Formula	Space group	System	Theory	Remark	Lowest phonon scattering resonance frequency (sharp or broad) from phase-shift analysis [THz]
MgO (magnesium oxide)	Fm$\bar{3}$m	La incorporated on the Mg sublattice, charge +1	r2SCAN + T-matrix	not checked against measurements; the defect's scattering is probably a little low; a charged defect's resonance can depend on the cell's size	3.8
ZnInGaO$_{4}$ (indium gallium zinc oxide)	R3m	vacancy on In's site, ordered model, charge -3	r2SCAN + T-matrix	not checked against measurements; the defect's scattering is probably a little low; a charged defect's resonance can depend on the cell's size; the real, disordered material conducts heat much less well; a lower structure may have been missed; this charge state may not be the stable one	3.0
alpha-gallium nitride	-	vacancy on Ga's site, charge -3	PBEsol (partly with r2SCAN force constants) + T-matrix	not checked against measurements; the defect's scattering is probably a little low; a charged defect's resonance can depend on the cell's size; a lower structure may have been missed; this charge state may not be the stable one	3.9
diamond cubic Si	Fd-3m	Pt on Si's site, charge +1, 1 unpaired electron	HSE06 (partly with r2SCAN force constants) + T-matrix	not checked against measurements; leaves out scattering by the defect's spin or reorientation; rough, as its electronic state depends on the k-points	1.6
zinc-blende silicon carbide	-	Fe incorporated on the C sublattice, charge +1, 1 unpaired electron, Fe relaxed off the site, like an interstitial beside a vacancy	PBEsol (partly with r2SCAN force constants) + T-matrix	not checked against measurements; the defect's scattering is probably a little low; a charged defect's resonance can depend on the cell's size; leaves out scattering by the defect's spin or reorientation; from a small supercell, whose images affect the defect strongly; rough, as it relaxed to another structure than r2SCAN's; that move may be an artifact of one k-point; sensitive to a small gap between the defect's levels	3.9
β-silicon nitride	P6$_{3}$/m	Bi incorporated on the Si sublattice, charge -1, Bi relaxed off the site, like an interstitial beside a vacancy	PBEsol (partly with r2SCAN force constants) + T-matrix	not checked against measurements; the defect's scattering is probably a little low; a charged defect's resonance can depend on the cell's size; this method makes the pure crystal's conductivity far too high	2.3
sapphire (aluminum oxide)	-	N in an interstitial position, charge +3	HSE06 (partly with r2SCAN force constants) + T-matrix	not checked against measurements; the defect's scattering is probably a little low; a charged defect's resonance can depend on the cell's size	5.2